When the (001) surface of CsReN2F2 (space group C2/c) (12.2 Å film) is calculated with PET-MAD-S 1.6 (machine-learned potential), the surface energy is 0.1 J/m2. When a boron substitutional on gallium (BGa) (site 1 of 2) in Al2 Ga1 N3 (space group R3, no. 146) (site fraction 1/8) is calculated with DFT (PBE), the substitution energy is 0.2 eV. We ran DFT (PBEsol) on a neutral missing oxygen atom (VO) in hercynite (iron aluminate) (supercell of 28 atoms) and found that its net spin moment of the cell is 0.392 μB and its largest spin moment on one atom is 3.168 μB. When ordered Al0.75Ga0.25P0.125As0.875 (space group Cm, no. 8) is calculated with DFT (PBE), the mean electron mass is 0.10 m_e. We ran MACE-MPA-0 (machine-learned potential) on L10 PdNi (remark: without LO-TO splitting) and found that its top optical phonon is 224 cm-1. When neutral interstitial nitrogen (N_{i}) in anti-rutile dititanium nitride (Ti-rich case, periodic cell with 24 atoms) is calculated with MACE-MPA-0 (machine-learned potential), the defect formation energy is 2.6 eV. We ran DFT (PBE) on a two-dimensional crystal of Hf3 S4 Se2 (space group Cm, no. 8) (1-layer-thick film) (remark: doubtful) and found that its mean electron mass is 0.38 m_e. We ran PET-OMat-S+D3(BJ) (machine-learned potential) on Si substituting for Ga (site 2 of 3) in In3Ga3Al2As8 (space group P3m1) (1 in 9) and found that its substitution energy is 1.0 eV. We ran DFT (PBE) on a (11-20) slab of C2 Sc1 V1 (space group R-3m, no. 166) (4.6 Å thin film) and found that its mean distance to the nearest neighbour is 2.056 Å, its distance between the film's outermost nuclei is 3.185 Å and its shortest distance between two atoms is 1.967 Å. We ran EAM (force field) on a (3 1 1) slab of fcc copper (8.5 Å thin film) and found that its surface energy is 1.5 J/m2. Experimentally, Cu (Fm-3m) has a mean surface energy of 1.67 J/m² (near melting point). We ran rev-vdW-DF2 on ordered MoS0.25SeTe0.75 (space group Pm, no. 6) and found that its mean distance from Mo to its 6 nearest neighbours is 2.598 Å. When an oxygen substitutional on nitrogen (ON) (site 4 of 7) in C1 Hf7 N7 Zr1 (space group P1, no. 1) (site fraction 1/14) is calculated with r2SCAN meta-GGA, the lattice constant a is 3.161 Å, the lattice constant b is 5.472 Å, the lattice constant c is 11.35 Å, the mean distance from the doped site to its 6 nearest neighbours is 2.330 Å and the change in volume per atom is 0.038 %. When ordered CuGaSe1.5S0.5 (space group I4/mmm, no. 139) is calculated with SevenNet-0 (machine-learned potential) (remark: doubtful: the cell and its end members may not have kept one structure), the energy of mixing from CuGaSe2 and CuGaS2 in the P4/mmm structure is -0.829 meV/atom. We ran PBE+D3 on a (0001) slab of β-germanium nitride (space group P63/m, no. 176) (7.8 Å thin film) and found that its ionization energy is 5.8 eV. When ordered Mg0.5Cd0.5Se (space group Pmn21, no. 31) is calculated with DFT (PBEsol), the volume is 27 Å³/atom. When a magnesium substitutional on scandium (MgSc) (site 2 of 2) in ordered Sc0.25Al0.75N (space group Cm, no. 8) (site fraction 1/4) is calculated with DFT (PBE), the substitution energy is 3.2 eV.